Simulation summary

Q: What does strained cells' levels (r2SCAN, without spin-orbit coupling) give for Ga4GeSb2S in I-42m?
A: The hole deformation potential Ξh is 1.9 eV.

Task: estimate the r2SCAN result for TiTa5C6 in C2/m.
Answer: V/N 11.0 Å³/atom

Task: estimate the the Boltzmann equation for a metal (on r2SCAN's electron-phonon coupling, with PBEsol's spin-orbit correction) result for Ta2Ge in Pnma.
Answer: electron mean free path λ at room temperature (r2SCAN, with any SOC correction) 6.6 nm, electron-phonon resistivity ρe-ph at room temperature 50.49 μΩ·cm, 300 K resistivity of 8-nm-wide square nanowires from r2SCAN, corrected for spin-orbit interaction where applicable 67.2 μΩ·cm, electron Drude lifetime τD at room temperature from r2SCAN, with spin–orbit correction if any 15.1 fs, ratio of worst-direction to best-direction resistivity in r2SCAN, after any SOC correction 1.87 and r2SCAN electron-phonon resistivity at room temperature in the lowest-resistivity direction, including any SOC correction 41.28 μΩ·cm
When Ta2Ge (phase not stated) is measured, the resistivity is 330 μΩ cm (298 K).

Q: What does r2SCANh give for double perovskite Ba2LuSbO6?
A: The computed direct band gap is 5.43 eV, the ρ_calc is 7.62 g/cm³ and the energy relative to competing phases is -122 meV per atom.